formula, space group, case, method, remark, minimum recoil energy to leave any persistent lattice defect [eV], TDE for Frenkel pair production (PKA or any other atom) [eV]
SiC, P63mc, "recoiling Si atom, 4H polytype, on one of the polytype's inequivalent sites, bonded to 4 C, 192-atom cell at 0 K, kicked along [1 -0.01 -0.99 -0.23], 4° from pointing at a bonded neighbour, on a line that passes 0.1 Å from the C atom 1.9 Å ahead", r2SCAN molecular dynamics, not checked against measurements, 19.7, 19.7
cubic MgO, "Fm-3m, cubic", "Mg primary knock-on atom (PKA), primary knock-on atom with 6 bonds to oxygen, 0 K simulation cell of 184 atoms, launched roughly 3° off [100] and 3° from head-on toward a bonded neighbor, launch line passing 0.1 Å from the oxygen atom 2.1 Å ahead", r2SCAN molecular dynamics, this method missed its lab check in oxides, 112.0, 112.0